DFT results

Crystal; Case; Method; Remark; Result
reaction SiH3Cl* → SiH3* + Cl* on Si-terminated MnP-type RhSi(011) (axes b < a < c) precovered with 4.4 CH2CHCH2 per nm²; surface cell area 1.58 nm²; RPBE//rev-vdW-DF2; "the layer rearranges into a higher form than its reference, and a lower one may exist; the path may rise further; only an estimate, as no saddle converged"; "reverse activation barrier from the separately adsorbed products 1.10 eV; energy of the transition state relative to the gas-phase reactant 2.25 eV"
decomposition of Si2H6* to SiH3SiH2* + H* over Ni/Si-terminated NiSi(111) in the presence of preadsorbed atomic chlorine (6.9 atoms/nm²); surface cell area 1.16 nm²; r²SCAN+rVV10//rev-vdW-DF2; "the same calculation in rev-vdW-DF2 missed its lab check on clean surfaces' barriers; the layer rearranges into a higher form than its reference, and a lower one may exist; the surface itself rearranges; the top lies below the separated reactants or products"; reverse activation barrier from the separately adsorbed products 0.39 eV
reaction AlH(CH3)2* → AlH(CH3)* + CH3* on Al/Ni-terminated NiAl(110) precovered with 2.4 dmap per nm²; 1.64 nm² cell, dmap: 1-dimethylamino-2-propoxide; optB88-vdW//rev-vdW-DF2; "the same calculation in rev-vdW-DF2 missed its lab check on clean surfaces' barriers; the layer rearranges into a lower form than its reference; the layer has a lower arrangement that the search missed"; reverse activation barrier from the separately adsorbed products 0.94 eV
elementary step SiH2Cl2* → SiHCl2* + H* on TaSi2(10-12) (Si termination) with N(CH3)2 pre-adsorbed at 3.9 per nm²; surface cell area 1.53 nm²; r²SCAN+rVV10//rev-vdW-DF2; "the same calculation in rev-vdW-DF2 missed its lab check on clean surfaces' barriers; the layer rearranges into a higher form than its reference, and a lower one may exist; the surface itself rearranges; getting through the layer probably has a higher barrier"; reverse activation barrier from the separately adsorbed products 0.41 eV
reaction CH* → C* + H* on Co/Si-terminated CoSi(100) precovered with 15.4 Si per nm²; surface cell area 1.17 nm²; optB88-vdW//rev-vdW-DF2; "the same calculation in rev-vdW-DF2 missed its lab check on clean surfaces' barriers; the surface itself rearranges; the layer rearranges into a higher form than its reference, and a lower one may exist"; reverse activation barrier from the separately adsorbed products 1.56 eV
AlH(CH3)2* → AlH(CH3)* + CH3* on hfac-precovered (2.2 nm⁻²) Al-terminated θ-CuAl2(001); 1.83 nm² cell, hfac: hexafluoroacetylacetonate; optB88-vdW//rev-vdW-DF2; "the same calculation in rev-vdW-DF2 missed its lab check on clean surfaces' barriers; the layer rearranges into a lower form than its reference; the surface itself rearranges; counts from the reactant's rearranged layer; the search may have missed a lower arrangement of the layer"; reverse activation barrier from the separately adsorbed products 0.63 eV
SiCl4* → SiCl3* + Cl* on Ru/Si-terminated RuSi(110) (CsCl-type) with 14.4 Si per nm² already adsorbed; surface cell area 0.97 nm²; optB88-vdW//rev-vdW-DF2; "the same calculation in rev-vdW-DF2 missed its lab check on clean surfaces' barriers; the surface itself rearranges; DFT didn't follow the whole path"; reverse activation barrier from the separately adsorbed products 1.70 eV
SiH2I2* → SiH2I* + I* on F-precovered, Si-terminated NbSi2(10-12) (16.3 F/nm²); surface cell area 1.53 nm²; rev-vdW-DF2; "this method missed its lab check on clean surfaces' barriers; the surface itself rearranges; the layer rearranges into a higher form than its reference, and a lower one may exist; an adsorbed state may be short-lived; the layer has a lower arrangement that the search missed; may include a further rebuilding of the surface; only an estimate, as no saddle converged"; reverse activation barrier from the separately adsorbed products 1.36 eV
Ir(CO)* → Ir* + CO* step on an IrSi(011) surface (b < a < c) terminated by Si and precovered with 15.3 Si atoms per nm²; surface cell area 1.57 nm²; rev-vdW-DF2; "this method missed its lab check on clean surfaces' barriers; the surface itself rearranges; an adsorbed state may be short-lived; the barrier may be far too high, as the path may not begin at the reactant's lowest pose; the layer is metastable; only an estimate, as no saddle converged"; reverse activation barrier from the separately adsorbed products 0.25 eV
MoBr4* + Si* → MoBr3* + SiBr* step on Si-terminated Mo3Si(110) bearing a Si precoverage of 17.7 atoms per nm²; surface cell area 1.35 nm²; RPBE//rev-vdW-DF2; "the surface itself rearranges; an adsorbed state may be short-lived; the barrier may be too high, as the path starts above the reactants' lowest state; the search may have missed a lower arrangement of the layer; a lower path, on which other bonds change too, may exist; the barrier may be too low, as DFT didn't follow the whole path; DFT didn't follow the whole path"; reverse activation barrier from the separately adsorbed products 2.92 eV
adsorbed SiH3CH3 splitting into adsorbed CH3 and adsorbed SiH3 on the Si-terminated (111) facet of NiSi2, precovered with 1.7 PF3 nm⁻²; surface cell area 1.15 nm²; rev-vdW-DF2; "this method missed its lab check on clean surfaces' barriers; an adsorbed state may be short-lived"; reverse activation barrier from the separately adsorbed products 2.51 eV
N2H4* → NH2NH* + H* on acac-precovered Ir(111) (3.1 acac/nm²); 1.61 nm² cell, acac: acetylacetonate; r²SCAN+rVV10//rev-vdW-DF2; "the same calculation in rev-vdW-DF2 missed its lab check on clean surfaces' barriers; the layer rearranges into a lower form than its reference; the layer rearranges into a higher form than its reference, and a lower one may exist; the layer has a lower arrangement that the search missed; the barrier may be too high, as the path starts above the reactants' lowest state; the search may have missed a lower arrangement of the layer"; reverse activation barrier from the separately adsorbed products 0.55 eV
reaction Si3H8* → SiH3SiHSiH3* + H* on Si-terminated tetragonal MoSi2(112) precovered with 1.8 C6H6 per nm²; surface cell area 1.65 nm²; r²SCAN+rVV10//rev-vdW-DF2; "the same calculation in rev-vdW-DF2 missed its lab check on clean surfaces' barriers; an adsorbed state may be short-lived"; reverse activation barrier from the separately adsorbed products 1.46 eV
surface reaction N2O(ads) → NO(ads) + N(ads) on Cp-covered Mo(110) (2.3 Cp nm⁻²); surface cell area 1.75 nm²; RPBE//rev-vdW-DF2; -; "reverse activation barrier from the separately adsorbed products 2.21 eV; energy of the transition state relative to the gas-phase reactant -1.50 eV"
CH3CH2OH* decomposition to CH3CH2O* + H* over Rh(111) in the presence of coadsorbed ethylcyclopentadienyl (EtCp) at 1.9 nm⁻²; surface cell area 1.57 nm²; RPBE//rev-vdW-DF2; -; reverse activation barrier from the separately adsorbed products 1.03 eV
the reaction H2* → 2 H* on Ru(10-15) precovered with 1.8 dmpd per nm²; 1.69 nm² cell, dmpd: 2,4-dimethylpentadienyl; r²SCAN+rVV10//rev-vdW-DF2; "the same calculation in rev-vdW-DF2 missed its lab check on clean surfaces' barriers; the top lies below the separated reactants or products"; reverse activation barrier from the separately adsorbed products 0.84 eV
reaction SiCl* → Cl* + Si* on Si-terminated tetragonal WSi2(112) precovered with 12.1 O per nm²; surface cell area 1.24 nm²; RPBE//rev-vdW-DF2; "the surface itself rearranges; the layer rearranges into a higher form than its reference, and a lower one may exist; the barrier may be far too high, as the path may not begin at the reactant's lowest pose; the saddle has no imaginary mode on a rigid slab; may include a further rebuilding of the surface; the products may have a lower form, or attract"; reverse activation barrier from the separately adsorbed products 0.73 eV
elementary step Si2H6(ads) → SiH3SiH2(ads) + H(ads) on PF3-precovered (2.9 nm⁻²) δ-Ni2Si(100) with Ni termination, indexed in the b < a < c setting; surface cell area 1.05 nm²; r²SCAN+rVV10//rev-vdW-DF2; "the same calculation in rev-vdW-DF2 missed its lab check on clean surfaces' barriers; the layer rearranges into a higher form than its reference, and a lower one may exist"; "reverse activation barrier from the separately adsorbed products 0.19 eV; energy of the transition state relative to the gas-phase reactant -3.07 eV; energy of the transition state less that on the clean surface, both relative to the gas 0.37 eV"
decomposition of CoCl2* to CoCl* + Cl* on the Al/Co termination of CoAl(110) in the presence of preadsorbed aluminum (14.3 atoms/nm²); surface cell area 0.91 nm²; RPBE//rev-vdW-DF2; "the surface itself rearranges; an adsorbed state may be short-lived"; reverse activation barrier from the separately adsorbed products 0.40 eV
H2* dissociation to 2 H* on IrAl(110) (Al/Ir termination, 4.9 I/nm² precoverage); surface cell area 1.02 nm²; RPBE//rev-vdW-DF2; -; "reverse activation barrier from the separately adsorbed products 1.68 eV; energy of the transition state relative to the gas-phase reactant 1.33 eV"
reaction H2* → 2 H* on Si-terminated PtSi(011) (axes b < a < c) precovered with 15.8 Si per nm²; surface cell area 1.58 nm²; RPBE//rev-vdW-DF2; "the surface itself rearranges; the layer rearranges into a lower form than its reference; an adsorbed state may be short-lived; the search may have missed a lower arrangement of the layer"; reverse activation barrier from the separately adsorbed products 1.74 eV
reaction H2* → 2 H* on Al-terminated RuAl(100) precovered with 7.4 CH3 per nm²; surface cell area 1.07 nm²; optB88-vdW//rev-vdW-DF2; the same calculation in rev-vdW-DF2 missed its lab check on clean surfaces' barriers; "reverse activation barrier from the separately adsorbed products 1.63 eV; energy of the transition state relative to the gas-phase reactant 0.98 eV; energy of the transition state less that on the clean surface, both relative to the gas 0.13 eV"